Calculated properties

With r2SCAN + T-matrix and Boltzmann transport, we obtain for a Pb_Si center in zinc-blende Ge0.5Si0.5 (ordered cell, neutral defect) (remark: this method missed its lab check; the real, disordered material conducts heat much less well) a κL at room temperature with 1 × 10¹⁷ defects/cm³ of 124 W/(m K), a lattice thermal conductivity at room temperature for a defect concentration of 1 × 10¹⁸ cm⁻³ of 110 W/(m K), a κL at room temperature with 1 × 10¹⁹ defects/cm³ of 81.7 W/(m K), a kph (300 K, defect conc. 1e20 cm⁻³) of 39.0 W/(m K) and a phonon thermal conductivity at room temperature and a defect density of 1 × 10²¹ cm⁻³ of 12.5 W/(m K).
With r2SCAN on r2SCAN+rVV10 geometries, we obtain for the reaction Si-O + NH3 → Si-NH2 + H-O of one molecule with one Si-O bond in organosilicate glass (SiCOH) with one methyl group to three Si (modelled as Si30C10O55H30) (at one 1.62 Å bond picked for a low transition state, with the attacked Si bonded to 4 O, and the leaving O to 2 Si at an angle of 122° to the bond) (remark: barely checked against measurements; the glass is a bond-switching model; probably about 0.2 eV too low, to judge by coupled cluster on molecules; the starting state may be no true minimum) a barrier height from the molecule's lowest-energy configuration adjacent to the bond of 1.20 eV.
With B2GP-PLYP-D3(BJ)//ωB97X-D3(BJ), we obtain for the gas-phase dissociative electron attachment e⁻ + InMe2(OPh) → InMe2 + OPh⁻ (remark: not checked against measurements) a thermochemical threshold at 0 K of 0.70 eV.
With PBE0-D3(BJ)//ωB97X-D3(BJ), we obtain for dissociative ionization of gaseous YBr by electron impact to give Y + Br⁺ + 2 e⁻ (remark: not checked against measurements; includes a large, rough spin-orbit shift; an atom's spin-orbit lowering may be too small) a thermochemical threshold at 0 K of 16.20 eV.
With DFT-LDA, we obtain for rock salt Al0.75Sc0.25N with P on 8.33% of the anion sites (stress-free, one quasi-random Al36Sc12P4N44 cell) (remark: not checked against measurements) an a-axis lattice constant of 4.253 Å.
With PBE0-D3(BJ)/SMD//B3LYP-D4, we obtain for Si–O bond cleavage in the silicon oxynitride cluster model Si(NHSiH3)2(OH)-OSiH3 by HF together with H3O⁺ in aqueous solution (associative route in 1 M pre-associated etchant with 3 extra explicit solvent waters) (remark: this method missed its lab check; in ωB97M-V/SMD it lies below a neighboring minimum, so is no barrier from that side) a ΔG(TS4) vs. separated reactants (2 H transfers, 25 °C) of 2.1 kJ mol⁻¹.
With RPBE on r2SCAN geometries, we obtain for Ga_i migration in nickel monosilicide (NiSi) (space group Pnma, No. 62) (b is the shortest and c the longest lattice vector) (remark: not checked against measurements) an Em along [010] of 1.23 eV, an activation energy for migration within the (100) plane of 1.58 eV, an activation energy for migration in three dimensions of 1.70 eV and a solution energy at the highest saddle point, relative to bulk Ga of 3.84 eV.
Calculations on the reaction TiCl4 → TiCl3* + Cl* at a full inhibitor layer of bis(dimethylamino)dimethylsilane (bound by SiMe2(NMe2)2 → SiC6H17N2* + ½ H2; 1.9 per nm²) on Ru(0001) (clean surface) (1.57 nm² surface unit cell) with r2SCAN+rVV10 (remark: not checked against measurements; the inhibitors move aside, over an unknown barrier; the top may be a constrained point on the way into the layer) yield an energy of the transition state with respect to the separated reactants of -0.97 eV and a transition-state destabilization by the inhibitor (positive if raised), inhibited minus uninhibited surface at their respective best sites of 2.36 eV.
Calculations on Re-substituted 2H-MoS2 (P63/mmc, 12.5% of the Mo sublattice, 2.3×10²¹ dopants/cm³) (non-SOC calculation, bulk layered phase, ordered array of charge-neutral dopants, undoped lattice constants from r2SCAN+rVV10) with LAK on r2SCAN+rVV10 geometries (remark: not checked against measurements) yield an electron–dopant scattering potential (rms matrix element × cell volume) for states 1.14 Å⁻¹ apart and 0.02 eV from the band edge of 18 eV Å³.
With B3LYP-D4/C-PCM, we obtain for the aqueous cleavage of the Si-Sb bond of SiH2(OH)-SbH2 (a cluster model of antimony-doped silicon) by OH⁻ (3 further explicit waters, etchant at 1 mol/L, associative path) (remark: this method missed its lab check) a Gibbs free energy rise ΔG (25 °C, between the two barrier-defining points of ωB97M-V) of 61.6 kJ mol⁻¹.
With GGA-PBEsol, we obtain for Ag grain-boundary self-diffusion along the Σ9(221)[1-10] symmetric tilt boundary of fcc Ag (remark: the same calculation in r2SCAN missed its lab check; may depend on the cell's width) a minimum activation energy over directions, referenced to bulk diffusion of -0.92 eV.
With HISS, we obtain for a Si dangling bond (backed by two N and one O) with added NH2 near the interface of Si4O5N2 on Si(001) (within non-crystalline Si4O5N2, 1.9 Å from interface no. 1) (remark: one site in one model; the site was built around H, so may be tight; a lower structure may be missing; not checked against measurements) a binding energy (positive if bound) relative to a free NH2 radical, charge 0 before and after of 4.73 eV, a binding energy (positive if bound) relative to a free NH2 radical (Fermi level at the VBM of Si) of 3.44 eV, a binding energy (positive if bound) relative to a free NH2 radical (Fermi level at mid-gap of Si) of 4.14 eV and a binding energy (positive if bound) relative to a free NH2 radical (Fermi level at the CBM of Si) of 4.73 eV.
Calculations on a single Ru adatom on Mo(110) with Zn in a quarter of its top layer with r2SCAN+rVV10 (remark: not checked against measurements; the added element's arrangement is assumed) yield a hopping barrier along the easiest diffusion direction of 1.192 eV and an Ea for exchange with a surface atom of 1.002 eV.
With r²SCAN, we obtain for an In atom (bonded to 5 O; 3.37 Å from the defect) at interstitial H (charge -1; as H on metal; nearest metals Ga at 1.5 Å, Ga at 2.6 Å, Ga at 2.9 Å, In at 2.9 Å and In at 3.3 Å) in amorphous In-Ga-O with In:Ga = 2:1 (remark: not checked against measurements; a learned potential made the glass; usually not the lowest form at this charge; includes a lasting rearrangement of the glass; without the cell's charged background, about 0.2 eV higher per unit of positive charge; with the core hole its sign may differ) an initial-state In 1s core-level shift (CLS) from the mean In binding energy in the defect-free film of 0.07 eV and an initial-state ΔBE(In 1s) vs. the same atom without the defect of 0.20 eV.
Calculations on CsCl-type MgRh (space group Pm-3m) with r²SCAN (remark: not checked against measurements) yield a SF, summed over both spins of 39.6 Å⁻², an average carrier speed at the Fermi level of 8.19 ×10⁵ m/s and a Fermi-level DOS per atom of 0.449 states/(eV atom).
With r2SCAN+rVV10, we obtain for SiHMe3 adsorbed on amorphous Al2O3 with 7.2 OH per nm² (0.90 intact molecules per nm²) (remark: one small patch, and a learned potential made the glass; the surface is metastable, as it has a lower form) a net Bader charge of the adsorbate of 0.01 e and an adsorption-induced vacuum level shift of -0.15 eV.
Calculations on the Ga_Si–Va_Si pair in diamond cubic silicon (space group Fd-3m, No. 227) (charge -1, spin 1, about C3v symmetry, nucleus: Ga with 3 Si at 2.39 Å, part of the defect, 3.73 Å from the atom with the most spin) with r2SCAN on HSE06 geometries (remark: the isotropic part lacks core polarization; in a test radical the isotropic part was over 25% off the all-electron value) yield an isotropic hyperfine parameter a(⁶⁹Ga) of -10.1 MHz and a dipolar hyperfine coupling T(⁶⁹Ga) (A∥ = A_iso + 2T) of -3.23 MHz.
With r2SCAN+rVV10, we obtain for W_4 on clean β-Si3N4(0001) (most stable structure located, not reacted with the substrate) (remark: this method missed its lab check; the surface is metastable, as it has a lower form) an average adatom–adatom binding energy per atom of the cluster, isolated-adatom reference (positive = attractive) of -0.08 eV, an energy cost of splitting off one atom as an isolated adatom of -0.71 eV, an energy per metal atom referenced to the bulk phase of the metal of 1.74 eV and a mean adsorption energy per atom relative to free atoms (positive = exothermic) of 6.61 eV.
Calculations on Al on Hf's site next to a vacancy of O in monoclinic HfO2 (space group P21/c) (in its lowest form at each charge) with HSE (remark: the supercell may bias an open shell's anisotropy; not checked against measurements) yield a (+1/0) charge transition level above the VBM at +1.5% hydrostatic volume change of 4.289 eV, a thermodynamic transition level ε(+1/0) relative to the valence band maximum under -2% biaxial strain in the (001) plane of 4.410 eV, a thermodynamic transition level ε(+1/0) relative to the valence band maximum under +2% biaxial strain in the (001) plane of 4.235 eV, a (+1/0) charge transition level above the VBM at -1% strain under uniaxial stress along [100] of 4.317 eV and a (+1/0) charge transition level above the VBM at +1% strain under uniaxial stress along [100] of 4.258 eV.
With PBE0-D3(BJ), we obtain for gaseous MoCp2H2 a magnitude of the dipole moment of 1.26 D, a highest occupied molecular orbital eigenvalue, ε_HOMO of -4.93 eV, a computed HOMO-LUMO separation of 4.60 eV, a zero-point vibrational energy (ZPVE) of 487.4 kJ mol⁻¹, an absolute entropy at 298 K (standard state) of 386 J/(mol K) and a harmonic vibrational frequency of the most intense IR band of 775 1/cm.
With PBEsol + defect scattering theory, we obtain for a Ti_Rh center in rhodium (Rh) (space group Fm-3m, No. 225) a dilute-limit defect resistivity per at.% of 2.52 μΩ cm per at.%.
Calculations on an O atom (neighbours Ga at 1.90 Å (which has 3 O), Zn at 1.94 Å (4 O), In at 2.13 Å (5 O); 1.94 Å from the defect) at an O vacancy (charge 0; the missing O was bonded to 2 In, 1 Ga and 1 Zn; nearest metals Ga at 1.6 Å, In at 1.7 Å, Zn at 2.1 Å, In at 2.5 Å and In at 3.5 Å) in a-In–Ga–Zn–O with cation ratio In:Ga:Zn = 2:3:1 with r²SCAN (remark: such values missed their lab check; a learned potential made the glass) yield a ¹⁷O quadrupolar coupling constant C_Q of 4.50 MHz and an asymmetry parameter η of the electric field gradient tensor of 0.63.
With HISS, we obtain for O2 as a molecular interstitial in an amorphous oxide with cation composition Ga:Zn = 1:2 (relative to O2 gas with EF at the conduction band minimum, for a void-adjacent site whose q = 0 configuration is triplet O2 with neither O metal-bound) (remark: a learned potential made the glass; not checked against measurements, and a related check on crystals missed; without dispersion; one site in one model) a formation energy of the defect in the 0 charge state of 0.25 eV.
With optB88-vdW//rev-vdW-DF2, we obtain for the reaction HCl* → Cl* + H* on Si/Ti-terminated C54-TiSi2(131) (axes a < b < c) (remark: the same calculation in rev-vdW-DF2 missed its lab check; probably too high; no saddle, as the path falls straight to the products; a reactant or product has no intact minimum) a maximum energy along the proposed reaction path, relative to the gas-phase reactant of -0.72 eV.
Calculations on a free-standing (110) slab of monoclinic (P21/c) ZrO2 with 7 cation layers (clean surface) with one-shot HSE06 on r2SCAN+rVV10 orbitals and geometries (remark: not checked against measurements; the k-mesh can miss a band edge) yield an IE (higher-E_vac face) of 6.48 eV, an ionization potential (IP) at the face with the lower vacuum level of 6.41 eV, an electron affinity Eea of the termination with the higher vacuum energy of 1.51 eV, an EEA on the low-vacuum-level side of the slab of 1.45 eV and a computed band gap (counting any surface states) of 4.96 eV.
Calculations on the bcc V(110) / bcc Mo(110) junction (listed from the bottom up, strained by up to 2.8%, close-packed rows parallel) with GGA-PBEsol (remark: the same calculation in r2SCAN missed its lab check; an idealized interface) yield a W_adh, Mo on V of 6.26 J m⁻².
With ωB97M-V//ωB97X-D3(BJ), we obtain for the dissociative attachment process e + RuO4 → O⁻ + RuO3 in the gas phase (remark: not checked against measurements; unsure, as CCSD(T) disagrees) a thermochemical threshold at 0 K of 1.79 eV.
With r²SCAN, we obtain for an excess Sc atom in non-crystalline Si3N4 (total cell charge +1, mean over cells of the lowest-energy site) (remark: this method missed its lab check; a learned potential made the glass; the guest binds to a flaw of the glass in some cells) a distance between Sc and the closest atom of 2.05 Å.
With ωB97M-V/SMD//B3LYP-D4, we obtain for the second transition state in the aqueous cleavage of the Si-C bond of SiF3-CH2SiH3 (a cluster model of SiC or SiCO) by HF2⁻ (3 further explicit waters, etchant at 1 mol/L, associative path; at this point: Si-F forms and H transfer) a Si-C WBO (bond to leaving group) of 0.71, an IAO partial charge of the central Si of 1.92 e, a q_IAO(leaving C) of -1.13 e and a Wiberg index of the developing Si···F bond of 0.21.
With r2SCAN+rVV10, we obtain for polar orthorhombic (Pca21) HfO2 with Y on 6.25% of the cation sites, compensating vacancies on 1.56% of the O sites and uncompensated vacancies on 1.56% of the O sites (stress-free, one quasi-random Hf30Y2O62 cell) (remark: not checked against measurements) a mean strain-clamped static permittivity, electronic plus ionic of 21.1, a mean high-frequency relative permittivity of 4.85, a static dielectric constant for E ∥ a (long axis), clamped cell of 18.7, an ε22^S (static) of 22.5 and an ε33^S (static, polar axis c) of 22.3.
Calculations on the aqueous conversion of [Sb(C6H4O2)(OH)(H2O)] (seesaw, singlet, ligand bound by 2 phenolic O) to [Sb(C6H4O2)(OH)(H2O)2] (square pyramidal, singlet, ligand bound by 2 phenolic O) (balanced by liquid water; ligand, in any protonation state: catecholate) with LC-ωPBE-D3(BJ)/SMD//B3LYP-D4 with no outer waters (remark: not checked against measurements) yield a standard Gibbs free energy change at 25 °C of 11.5 kJ mol⁻¹.
Calculations on a stack of MoSe2, MoSe2 and WSe2 (bottom to top) in AbA BcB CbC stacking (stacking listed bottom to top, anions in uppercase, layers strained to a common in-plane lattice constant) with DFT-LDA (remark: not checked against measurements) yield a lattice constant a of 3.247 Å, an electrostatic potential offset between vacuum plateaus (top minus bottom) of -24.2 mV and a vertical 2D polarization (up is positive) of -0.214 pC/m.